{"compound": "C dangling bond (backed by three Si, a C adatom over a second-layer C) near the interface of nitrided SiO2 on the polar faces of 4H-SiC", "system": "0.5 Å into the amorphous SiO2 from interface 1, the Si face, (0001), of 4H-SiC against nitrided SiO2, total charge +1, reaction: C-H + H on an anion → bare C + H2", "method": "HISS", "remark": "one path at one site in one model; the bonds that change differ from those named; an end point may not be fully relaxed; the same calculation in HSE06 missed its lab check", "energy of the final state relative to the neutral dangling bond alone, H2 in the gas and a hole at the valence edge of 4H-SiC [eV]": -2.92}
{"compound": "•C≡Si3 defect near the Al₂O₃/4H-SiC(0001) interface", "system": "0.9 Å into the 4H-SiC from interface 2, the C face, (000-1), of 4H-SiC against Al2O3, total charge +1, reaction: among the atoms of C-H + H in a bond of the channel, a step that breaks C-Si, C-H and Al-H and forms C-H and C-Al", "method": "HISS", "remark": "one path at one site in one model; the products have a lower arrangement; the same calculation in HSE06 missed its lab check", "energy of the final state relative to the neutral dangling bond alone, H2 in the gas and a hole at the valence edge of 4H-SiC [eV]": -1.85}